Simulation summary

ωB97M-V//ωB97X-D3(BJ) predicts that the gas-phase reaction AsH$_2$(NiPr$_2$)⁻ → AsH$_2$ + NiPr$_2$⁻ (remark: not checked against measurements; the ion is at best metastable) has a dissociation energy at 0 K of 0.79 eV.
r2SCAN meta-GGA gives a Be substitutional on Ga paired with a Be interstitial in GaN (gallium mononitride) (charge +1, Cs symmetry, local vibrational mode: the 6th highest of 10, in a phonon gap) (remark: its lab check passed, but had no case like this) a harm. freq. of 499 cm-1 and a harmonic LVM frequency for ¹⁵N instead of ¹⁴N at one nitrogen located 1.79 Å from the defect beryllium of 490 cm-1.
HSE06-D3(BJ)//r2SCAN+rVV10 with a ωB97M-V cluster correction predicts that the etch step (*Si)2(*SiH)SiH + Br(g) → (*Si)2(*SiH)Si• + HBr(g) (Br• taking H) on Si(100)-(2×1), with one H on each dimer atom (1.18 nm² cell) (remark: not checked against measurements; the product is barely a minimum; without the halogen atom's spin-orbit coupling) has a reaction energy before product desorption (relative to isolated reactants) of -0.44 eV.
r2SCAN meta-GGA predicts that an O atom (bonded to 3 Zn; to 1 In and 2 Zn without the defect; 2.44 Å from the defect) at an O vacancy (charge +2; the missing O was bonded to 1 In, 1 Ga and 2 Zn; nearest metals Ga at 2.2 Å, Zn at 2.2 Å, Zn at 2.3 Å, In at 2.5 Å and Zn at 2.9 Å) in amorphous phase of In-Ga-Zn-O with 1:3:6 cation stoichiometry (remark: such values missed their lab check; a learned potential made the glass) has a C_Q(¹⁷O) of 3.00 MHz and a quadrupole asymmetry parameter η of 0.86.